1. fluorinated α-Al<sub>2</sub>O<sub>3</sub>(0001) with 15.3 F/nm², reaction Al* + 3 F* + 2 Si(CH3)3(OCH3)(g) → Al vacancy + AlF(OCH3)2(g) + 2 SiF(CH3)3(g) at a top Al atom (originally bonded to 3 O and 3 F), periodic surface cell, 1.37 nm² in area: rev-vdW-DF2//r2SCAN+rVV10 (remark: r2SCAN+rVV10 missed its lab check on which materials etch) total reaction energy per atom removed 3.96 eV
2. AlF<sub>3</sub> (bulk) in R-3c, etch reaction AlF3(s) + 2 Hdmae(g) → AlF(dmae)2(g) + 2 HF(g) (dmae = 2-dimethylaminoethoxide): RPBE//r2SCAN+rVV10 (remark: only r2SCAN+rVV10 has a lab check's verdict) total reaction energy per atom removed 1.66 eV